r²SCAN run on WNi6Al in P4/mmm finished: electrons per atom (filled shells, W 5d) = 5.0, band centre from the Fermi level (filled shells, W 5d) = -4.21 eV, electrons per atom (filled shells, Ni 3d) = 8.8, band centre from the Fermi level (filled shells, Ni 3d) = -2.58 eV, electrons per atom (filled shells, Al 3p) = 2.6, band centre from the Fermi level (filled shells, Al 3p) = -4.53 eV
r²SCAN run on rhombohedral Ca3As2O8 in R-3m, no. 166 finished: electrons per atom (filled shells, As 4s) = 0.5, band centre from the valence band top (filled shells, As 4s) = -7.70 eV, electrons per atom (filled shells, As 4p) = 1.2, band centre from the valence band top (filled shells, As 4p) = -4.27 eV, electrons per atom (filled shells, O 2p) = 5.1, band centre from the valence band top (filled shells, O 2p) = -1.93 eV
r²SCAN run on monoclinic PdCo3Sb8 in P2/m, no. 10 finished: electrons per atom (filled shells, Co 3d) = 8.0, band centre from the Fermi level (filled shells, Co 3d) = -1.63 eV, electrons per atom (filled shells, Pd 4d) = 9.2, band centre from the Fermi level (filled shells, Pd 4d) = -3.99 eV, electrons per atom (filled shells, Sb 5s) = 1.7, band centre from the Fermi level (filled shells, Sb 5s) = -9.34 eV
r²SCAN run on trigonal Al3Ga7Ag in P3m1, no. 156 finished: electrons per atom (filled shells, Ag 4d) = 9.7, band centre from the Fermi level (filled shells, Ag 4d) = -5.64 eV, electrons per atom (filled shells, Ga 4s) = 1.2, band centre from the Fermi level (filled shells, Ga 4s) = -5.80 eV, electrons per atom (filled shells, Ga 4p) = 2.0, band centre from the Fermi level (filled shells, Ga 4p) = -4.13 eV
r2SCAN+rVV10 run on C18H34MgN4O14 in P-1 finished: electrons per atom (filled shells, O 2p) = 4.9, band centre from the valence band top (filled shells, O 2p) = -3.81 eV
r²SCAN run on hexagonal CoPaGeH in P-6m2, no. 187 finished: electrons per atom (filled shells, Ge 4s) = 1.2, band centre from the Fermi level (filled shells, Ge 4s) = -8.79 eV, electrons per atom (filled shells, Ge 4p) = 2.7, band centre from the Fermi level (filled shells, Ge 4p) = -2.74 eV, electrons per atom (filled shells, H 1s) = 1.0, band centre from the Fermi level (filled shells, H 1s) = -6.11 eV
r2SCAN+rVV10 run on triclinic C4H5IN4O2 in P-1, no. 2 finished: electrons per atom (filled shells, C 2p) = 2.8, band centre from the valence band top (filled shells, C 2p) = -4.53 eV, electrons per atom (filled shells, H 1s) = 0.7, band centre from the valence band top (filled shells, H 1s) = -4.64 eV, electrons per atom (filled shells, O 2p) = 4.4, band centre from the valence band top (filled shells, O 2p) = -3.24 eV
r²SCAN run on Ca3Pt2Zn2P4 in P-3m1 finished: electrons per atom (filled shells, Pt 5d) = 9.1, band centre from the Fermi level (filled shells, Pt 5d) = -3.64 eV, electrons per atom (filled shells, Zn 3d) = 10, band centre from the Fermi level (filled shells, Zn 3d) = -7.33 eV, electrons per atom (filled shells, P 3p) = 4.5, band centre from the Fermi level (filled shells, P 3p) = -3.20 eV
r2SCAN+U run on cubic RhNiBa2O6 in Fm-3m, no. 225 finished: electrons per atom (filled shells, O 2p) = 5.1, band centre from the valence band top (filled shells, O 2p) = -2.20 eV
r²SCAN run on matlockite-type PbBrF finished: electrons per atom (filled shells, F 2p) = 5.6, band centre from the valence band top (filled shells, F 2p) = -3.70 eV
r²SCAN run on tetragonal Au2Pd5Y in I4/mmm, no. 139 finished: electrons per atom (filled shells, Y 4d) = 1.9, band centre from the Fermi level (filled shells, Y 4d) = -2.74 eV, electrons per atom (filled shells, Pd 4d) = 9.4, band centre from the Fermi level (filled shells, Pd 4d) = -2.31 eV, electrons per atom (filled shells, Au 5d) = 9.7, band centre from the Fermi level (filled shells, Au 5d) = -3.99 eV
r2SCAN+rVV10 run on monoclinic C6H5HgN5S2 in C2/c, no. 15 finished: electrons per atom (filled shells, H 1s) = 0.6, band centre from the valence band top (filled shells, H 1s) = -6.58 eV, electrons per atom (filled shells, S 3p) = 4.3, band centre from the valence band top (filled shells, S 3p) = -2.72 eV
r²SCAN run on orthorhombic Ti6O in Cmmm, no. 65 finished: electrons per atom (filled shells, Ti 3d) = 2.9, band centre from the Fermi level (filled shells, Ti 3d) = -1.44 eV, electrons per atom (filled shells, O 2p) = 4.9, band centre from the Fermi level (filled shells, O 2p) = -7.39 eV
r²SCAN run on tetragonal Al12Ga3Ag in P4/mmm, no. 123 finished: electrons per atom (filled shells, Ag 4d) = 9.7, band centre from the Fermi level (filled shells, Ag 4d) = -5.93 eV, electrons per atom (filled shells, Ga 4s) = 1.2, band centre from the Fermi level (filled shells, Ga 4s) = -5.65 eV, electrons per atom (filled shells, Ga 4p) = 2.1, band centre from the Fermi level (filled shells, Ga 4p) = -4.41 eV
r²SCAN run on monoclinic TlRbCs2F4 in P2/m, no. 10 finished: electrons per atom (filled shells, Tl 6p) = 0.5, band centre from the valence band top (filled shells, Tl 6p) = -2.42 eV, electrons per atom (filled shells, F 2p) = 5.8, band centre from the valence band top (filled shells, F 2p) = -1.65 eV
r2SCAN+U+rVV10 run on monoclinic Na2Mn2(C2O4)3·2H2O in P21/c, no. 14 finished: electrons per atom (filled shells, Mn 3d) = 5.2, band centre from the valence band top (filled shells, Mn 3d) = -2.11 eV, electrons per atom (filled shells, H 1s) = 0.4, band centre from the valence band top (filled shells, H 1s) = -8.50 eV, electrons per atom (filled shells, C 2p) = 1.9, band centre from the valence band top (filled shells, C 2p) = -7.47 eV
r²SCAN run on Mg3Ni2Pd in P4/mmm finished: electrons per atom (filled shells, Ni 3d) = 9.1, band centre from the Fermi level (filled shells, Ni 3d) = -1.73 eV, electrons per atom (filled shells, Pd 4d) = 9.6, band centre from the Fermi level (filled shells, Pd 4d) = -3.36 eV
r²SCAN run on tetragonal IrFe4Hf5 in P4/mmm, no. 123 finished: electrons per atom (filled shells, Hf 5d) = 3.1, band centre from the Fermi level (filled shells, Hf 5d) = -2.56 eV, electrons per atom (filled shells, Fe 3d) = 6.9, band centre from the Fermi level (filled shells, Fe 3d) = -1.66 eV, electrons per atom (filled shells, Ir 5d) = 7.9, band centre from the Fermi level (filled shells, Ir 5d) = -3.75 eV
r²SCAN run on orthorhombic Ga2AuCa3 in Cmmm, no. 65 finished: electrons per atom (filled shells, Au 5d) = 9.8, band centre from the Fermi level (filled shells, Au 5d) = -4.62 eV, electrons per atom (filled shells, Ga 4s) = 1.6, band centre from the Fermi level (filled shells, Ga 4s) = -5.80 eV, electrons per atom (filled shells, Ga 4p) = 2.8, band centre from the Fermi level (filled shells, Ga 4p) = -1.51 eV
r²SCAN run on KNa4GaO4 in Pbca finished: electrons per atom (filled shells, O 2p) = 5.2, band centre from the valence band top (filled shells, O 2p) = -0.81 eV
r²SCAN run on Ti2FeNiPd2Al2 in P-4m2 finished: electrons per atom (filled shells, Pd 4d) = 9.2, band centre from the Fermi level (filled shells, Pd 4d) = -4.39 eV, electrons per atom (filled shells, Al 3p) = 2.6, band centre from the Fermi level (filled shells, Al 3p) = -3.40 eV
r2SCAN+rVV10 run on cubic K3SbS4 in I-43m, no. 217 finished: electrons per atom (filled shells, K 3p) = 6.0, band centre from the valence band top (filled shells, K 3p) = -12.60 eV, electrons per atom (filled shells, Sb 5s) = 1.3, band centre from the valence band top (filled shells, Sb 5s) = -9.95 eV, electrons per atom (filled shells, Sb 5p) = 2.5, electrons per atom (filled shells, S 3p) = 4.9
r²SCAN run on YNbFe2 in P4/mmm finished: electrons per atom (filled shells, Y 4d) = 2.3, band centre from the Fermi level (filled shells, Y 4d) = -1.77 eV, electrons per atom (filled shells, Nb 4d) = 4.5, band centre from the Fermi level (filled shells, Nb 4d) = -2.43 eV, electrons per atom (filled shells, Fe 3d) = 6.7, band centre from the Fermi level (filled shells, Fe 3d) = -2.61 eV
r2SCAN+U run on TlMnF6 in P-1 finished: electrons per atom (filled shells, Tl 6s) = 0.6, band centre from the valence band top (filled shells, Tl 6s) = -6.24 eV, electrons per atom (filled shells, Tl 6p) = 0.5, band centre from the valence band top (filled shells, Tl 6p) = -4.26 eV, electrons per atom (filled shells, Mn 3d) = 4.7, band centre from the valence band top (filled shells, Mn 3d) = -3.39 eV
r²SCAN run on orthorhombic Co2Y6Te in Immm, no. 71 finished: electrons per atom (filled shells, Y 4d) = 2.1, band centre from the Fermi level (filled shells, Y 4d) = -1.56 eV, electrons per atom (filled shells, Co 3d) = 7.9, band centre from the Fermi level (filled shells, Co 3d) = -1.88 eV, electrons per atom (filled shells, Te 5s) = 1.7, band centre from the Fermi level (filled shells, Te 5s) = -12.77 eV
r2SCAN+rVV10 run on Rb2PbHgI6 in P1 finished: electrons per atom (filled shells, Rb 4p) = 6.0, band centre from the valence band top (filled shells, Rb 4p) = -10.20 eV, electrons per atom (filled shells, Pb 6s) = 2.0, band centre from the valence band top (filled shells, Pb 6s) = -6.78 eV, electrons per atom (filled shells, Pb 6p) = 1.6, electrons per atom (filled shells, Hg 5d) = 10
r²SCAN run on trigonal InTiZrN in P-3m1, no. 164 finished: electrons per atom (filled shells, In 5p) = 2.2, band centre from the Fermi level (filled shells, In 5p) = -2.93 eV, electrons per atom (filled shells, N 2p) = 4.1, band centre from the Fermi level (filled shells, N 2p) = -5.47 eV
r²SCAN run on YPt2AlSi in P4/nmm finished: electrons per atom (filled shells, Y 4d) = 2.0, band centre from the Fermi level (filled shells, Y 4d) = -2.77 eV, electrons per atom (filled shells, Pt 5d) = 9.0, band centre from the Fermi level (filled shells, Pt 5d) = -4.24 eV, electrons per atom (filled shells, Al 3p) = 2.3, band centre from the Fermi level (filled shells, Al 3p) = -3.47 eV
r²SCAN run on triclinic Fr2In2Te6O16 in P-1, no. 2 finished: electrons per atom (filled shells, Te 5p) = 2.0, band centre from the valence band top (filled shells, Te 5p) = -3.93 eV, electrons per atom (filled shells, O 2p) = 5.0, band centre from the valence band top (filled shells, O 2p) = -2.26 eV
r²SCAN run on tetragonal PtCs4Te in P4/mmm, no. 123 finished: electrons per atom (filled shells, Te 5p) = 5.4, band centre from the valence band top (filled shells, Te 5p) = -0.72 eV
r²SCAN run on tetragonal Ir2NiTi in P4/mmm, no. 123 finished: electrons per atom (filled shells, Ti 3d) = 2.9, band centre from the Fermi level (filled shells, Ti 3d) = -2.90 eV, electrons per atom (filled shells, Ni 3d) = 8.7, band centre from the Fermi level (filled shells, Ni 3d) = -2.18 eV, electrons per atom (filled shells, Ir 5d) = 7.9, band centre from the Fermi level (filled shells, Ir 5d) = -3.44 eV
r2SCAN+rVV10 run on orthorhombic ZnY4Te3 in Cmmm, no. 65 finished: electrons per atom (filled shells, Y 4d) = 2.3, band centre from the Fermi level (filled shells, Y 4d) = -2.44 eV, electrons per atom (filled shells, Zn 3d) = 9.9, band centre from the Fermi level (filled shells, Zn 3d) = -6.99 eV, electrons per atom (filled shells, Te 5s) = 1.6, band centre from the Fermi level (filled shells, Te 5s) = -12.44 eV